Simulation summary

| Crystal | Case | Method | Remark | Core-level N 1s binding energy (from the vacuum level of the adsorbate-free surface, calibrated to one measured line) [eV] | Core-level N 1s binding-energy shift (relative to the substrate's own line) [eV] | Initial-state part of the N 1s shift (relative to the substrate's own line) [eV] | Final-state (screening) part of the N 1s shift (relative to the substrate's own line) [eV] |
|---|---|---|---|---|---|---|---|
| β-Si3N4(0001) with 6.0 NH2 and 6.0 NH per nm² | N atom (in Cl5H5HfN3Si2; bonded to 2 H and Hf; accepting an H bond from N) of the adsorbed product of the step Hf-N-H* + Si2Cl6 → Hf-N-Si(SiCl3)Cl2* + HCl (earlier: HfCl4 binds at N-H and loses Cl as HCl, then NH3 replaces the grafted group's Cl with NH2, releasing HCl (three times); SiCl3 = trichlorosilyl), coverage 0.67 per nm² | r2SCAN ΔSCF on r2SCAN+rVV10 geometries | its lab check passed, but had no case like this; the product may have lower forms | 401.26 | 0.84 | 0.19 | 0.65 |